Formula; Space group; Theory; Remark; Result
ZnMgTe2; R3m, #160; r2SCAN and r2SCAN+rVV10; -; "high-frequency dielectric constant 6.33; ionic dielectric constant 2.55; refractive index n 2.51; optical anisotropy Δn 0.052; sub-gap reflectivity R 0.186; αel 18.8 Å³ per formula unit"
MoCs2O2S2; P2_1/c, #14; r2SCAN and r2SCAN+rVV10; -; "high-frequency dielectric constant 3.27; ionic dielectric constant 2.86; refractive index n 1.81; optical anisotropy Δn 0.154; sub-gap reflectivity R 0.083; αel 20.3 Å³ per formula unit"
Nd3Sb5O12; I-43m, #217; HSE06 hybrid DFT; -; "high-frequency dielectric constant 4.33; refractive index n 2.08; optical anisotropy Δn 0.000; sub-gap reflectivity R 0.123; αel 42.3 Å³ per formula unit"
HoN; Fm-3m; r2SCAN meta-GGA; -; "high-frequency dielectric constant 10.5; ionic dielectric constant 91.2; refractive index n 3.24; optical anisotropy Δn 0.000; sub-gap reflectivity R 0.279; αel 5.18 Å³ per formula unit"
Bi2S3O12; C2/c, #15; HSE06 hybrid DFT; -; "high-frequency dielectric constant 3.09; refractive index n 1.76; optical anisotropy Δn 0.073; sub-gap reflectivity R 0.076; αel 23.8 Å³ per formula unit"
plumboselite (Pb3O5Se); -; r2SCAN and r2SCAN+rVV10; -; "high-frequency dielectric constant 5.04; ionic dielectric constant 14.5; refractive index n 2.24; optical anisotropy Δn 0.072; sub-gap reflectivity R 0.147; αel 22.0 Å³ per formula unit"
BiMg2VO6; Pnma; HSE06 hybrid DFT; -; "high-frequency dielectric constant 3.62; refractive index n 1.90; optical anisotropy Δn 0.137; sub-gap reflectivity R 0.097; αel 14.7 Å³ per formula unit"
InFeAg2O4; P-3m1, #164; r2SCAN+U and HSE06; -; "high-frequency dielectric constant 5.34; ionic dielectric constant 6.59; refractive index n 2.31; optical anisotropy Δn 0.125; sub-gap reflectivity R 0.157; αel 15.4 Å³ per formula unit"
Mg2SiSe4; Pnma; HSE06 hybrid DFT; -; "high-frequency dielectric constant 5.44; refractive index n 2.33; optical anisotropy Δn 0.118; sub-gap reflectivity R 0.160; αel 23.4 Å³ per formula unit"
FeSn2C6N6; P-3, #147; HSE06 hybrid DFT; -; "high-frequency dielectric constant 3.74; refractive index n 1.93; optical anisotropy Δn 0.120; sub-gap reflectivity R 0.101; αel 26.2 Å³ per formula unit"
AuAg3Te2; I4_132, #214; r2SCAN meta-GGA; -; "high-frequency dielectric constant 15.6; ionic dielectric constant 12.8; refractive index n 3.95; optical anisotropy Δn 0.000; sub-gap reflectivity R 0.355; αel 28.4 Å³ per formula unit"
LiBa2GaS4; P21/m; r2SCAN and r2SCAN+rVV10; -; "high-frequency dielectric constant 4.68; refractive index n 2.16; optical anisotropy Δn 0.029; sub-gap reflectivity R 0.135; αel 26.0 Å³ per formula unit; maximum polar LO phonon wavenumber 448 cm⁻¹"
LaAs3O9; C222_1, #20; HSE06 hybrid DFT; -; "high-frequency dielectric constant 2.87; refractive index n 1.69; optical anisotropy Δn 0.072; sub-gap reflectivity R 0.066; αel 18.5 Å³ per formula unit"
NbPr3O4Cl6; P6_3/m, #176; HSE06 hybrid DFT; -; "high-frequency dielectric constant 3.83; refractive index n 1.96; optical anisotropy Δn 0.093; sub-gap reflectivity R 0.105; αel 32.8 Å³ per formula unit"
Sb3AsS6; Cmc2_1, #36; r2SCAN and r2SCAN+rVV10; has imaginary modes; "high-frequency dielectric constant 8.30; refractive index n 2.88; optical anisotropy Δn 0.055; sub-gap reflectivity R 0.235; αel 45.7 Å³ per formula unit; maximum polar LO phonon wavenumber 376 cm⁻¹"
InBa3B9O18; P6_3/m, #176; HSE06 hybrid DFT; -; "high-frequency dielectric constant 2.81; refractive index n 1.68; optical anisotropy Δn 0.112; sub-gap reflectivity R 0.064; αel 33.0 Å³ per formula unit"